As2 K2 O1 Sc2 (I4/mmm, tetragonal), Ba_{K}, 1 in 10
functional: HSE06
theoretical largest Eg near the Fermi energy: 0.660 eV
theoretical energy of the lowest unoccupied state relative to the highest occupied state: 0.000 eV

ZnO (I4cm), Mg substituting for Zn, 1 in 16
functional: HSE06
theoretical largest Eg near the Fermi energy: 2.766 eV
theoretical energy of the lowest unoccupied state relative to the highest occupied state: 2.766 eV
measured: undoped ZnO (phase not stated): band gap 3.2 eV (probably optical gap)